Simulation summary

sX-LDA run on HP3-SiS2 finished: calculated band gap = 3.7 eV
DFT-HSE06 run on Cd2Be3S3Se2 (space group Imm2) finished: calculated band gap = 2.8 eV
DFT (LDA) run on Ga2In3As5 (space group No. 44), on the lattice of In3Ga2P5 finished: calculated band gap = 0.2 eV
DFT-HSE06 run on IrNaSe2 (space group No. 160) finished: calculated band gap = 1.6 eV
DFT-HSE06 run on Al4NPSb2 (space group No. 6) finished: calculated band gap = 0.0 eV
DFT-PBEsol run on Ti2Ge2O7 (space group No. 12) finished: calculated band gap = 0.0 eV
BEEF-vdW run on Zr2TiCo6Sn3 (space group Immm) finished: calculated band gap = 0.0 eV
SCAN run on YRh2PtB (space group P4/mmm) finished: calculated band gap = 0.0 eV
r2SCAN+D3(BJ) run on GeF4 (space group No. 217), at 4 GPa finished: calculated band gap = 6.1 eV
vdW-DF-cx run on HgGaBr (space group P3m1) (remark: doubtful: the gap is so narrow that the bands may be crossed or inverted) finished: calculated band gap = 0.1 eV
DFT-HSE06 run on InCuSc2 (space group No. 123), on the lattice of Sc2AuIn finished: calculated band gap = 0.0 eV
HSEsol run on CaCu2SiTe4 (space group I-42m) finished: calculated band gap = 1.6 eV
MS2 run on Ru2V (space group No. 71), -0.8% biaxial strain in the (100) plane finished: calculated band gap = 0.0 eV
DFT-HSE06 run on Ga3CuSb2Se2 (space group No. 115) finished: calculated band gap = 0.3 eV
evGW@r2SCAN run on Ga2O3 (space group No. 148), on the lattice of Al2O3 finished: calculated band gap = 7.2 eV [lab value: unstrained Ga2O3 (γ, defect spinel): band gap 5.0 eV]
HISS run on CdTi2 (space group No. 139), on the lattice of Ti2Zn finished: calculated band gap = 0.0 eV